Calculated properties

According to SevenNet-l3i5 (machine-learned potential), Hg3MgSe4Te2Zn2 [Cm, monoclinic] has a bulk elastic modulus of 41 GPa.

According to BLYP, ordered Rb0.5Na0.5Ag2AuS2 [C2/m, monoclinic] has a mean atomic volume of 29.5 Å^3/atom.